First-principles data

Calculations on the surface reaction AlH2Cl_ads → AlH2_ads + Cl_ads on single-crystal Ru(0001) with harmonic transition-state theory on rev-vdW-DF2 (remark: this method missed its lab check on barriers; the saddle is mainly another motion than the bond's breaking) yield a log10 of the forward rate constant in s⁻¹ at 200 °C of 4.8, a log10 of the forward rate constant in s⁻¹ at 300 °C of 6.1, a log10 of the forward rate constant in s⁻¹ at 400 °C of 7.0, a log10 of the reverse rate constant in s⁻¹ at 300 °C, per site at unit coverages of 8.9 and a log10 γ at 300 °C, γ = reaction probability per gas-surface collision of 0.0.